Simulation summary

bare α-quartz SiO2(0001), closed by siloxane bridges, band of the antisymmetric Si-C stretch of CH3 bonded to Si (mixed with the rock of CH3 bonded to Si; one mode per cell) at the reacting site after the step SiMe3(NMe2) → SiMe3* + NMe2*, 1.4 nm² cell
functional: r²SCAN+rVV10
remark: such values missed their lab check in r2SCAN+rVV10; the product may have lower forms
harmonic wavenumber: 681 cm-1
harmonic wavenumber after deuteration (H → D): 548 cm-1

bare W(110), band of the C-C stretch of CH bonded to two C and W (mixed with the bend of CH bonded to two C and two W; bend of CH bonded to two C and W; the highest in wavenumber of 3 such; one mode per cell) at the reacting site after the step aniline → NHPh* + H* (aniline dissociates at a bond to H), 1.1 nm² cell
functional: DFT-PBEsol
remark: such values missed their lab check in r2SCAN+rVV10; the product may have lower forms
harmonic wavenumber: 1356 cm-1

cubic Y2O3 in Ia-3, #206, N at the O position next to Ge at the Y position, charge +1, C1 symmetry, local vibrational mode: the 3rd highest of 4
functional: RPBE at r²SCAN's lattice
remark: its lab check passed, but had no case like this; may lie within the host's longitudinal optical band
harmonic wavenumber: 621 cm-1

clean Ru(0001), band of the symmetric Ru-C stretch of CH3 bonded to three Ru (one mode per cell) at the reacting site after the step NMe2* → NMe* + CH3* (earlier: NMe2 is adsorbed alone), lateral cell size 1.0 nm²
functional: DFT-PBEsol
remark: such values missed their lab check in r2SCAN+rVV10; the product may have lower forms
harmonic wavenumber: 415 cm-1

clean Rh(111), band of the rock of CH3 bonded to O (2 modes per cell) at the reacting site before the step OMe* → O* + CH3* (earlier: OMe is adsorbed alone), lateral cell size 1.0 nm²
functional: rev-vdW-DF2
remark: such values missed their lab check in r2SCAN+rVV10
intensity-weighted mean harmonic frequency: 1115 cm-1

monoclinic HfO2, Ti at the Hf position next to S at the O position, charge +4, at a 3-fold site of O, C1 symmetry, local vibrational mode: the 2nd highest of 2, mainly a stretch of O-S
functional: RPBE at r²SCAN's lattice
remark: its lab check passed, but had no case like this; may lie within the host's longitudinal optical band
harmonic wavenumber: 831 cm-1

clean Cu(110), band of the umbrella of CH3 bonded to Si (3 modes per cell) at the reacting site after the step SiMe3(NMe2) → SiMe3* + NMe2*, lateral cell size 1.1 nm²
functional: DFT-PBEsol
remark: such values missed their lab check in r2SCAN+rVV10; the product may have lower forms
intensity-weighted mean harmonic frequency: 1182 cm-1

clean Mo(110), band of the Mo-O stretch of O bonded to C and Mo (one mode per cell) at the reacting site after the step W(CO)6 → W(CO)5* + CO*, lateral cell size 1.1 nm²
functional: r²SCAN+rVV10
remark: such values missed their lab check in r2SCAN+rVV10; the product may have lower forms
harmonic wavenumber: 356 cm-1